Computed values

compound  system  method  remark  ω_harm (intensity-weighted mean) [1/cm]
hydroxylated (101) face of α-cristobalite SiO2 with 4.9 OH nm⁻² present as single silanols  band of the antisymmetric C-H stretch of CH3 bonded to O (6 modes per cell) at the reacting site before the step O-Hf(OMe)3* + H2S → O-Hf(OMe)2(SH)* + MeOH (earlier: Hf(OMe)4 monomer binds at O-H and loses OMe as MeOH), 1.6 nm² cell  GGA-PBEsol  such values missed their lab check in r2SCAN+rVV10  2988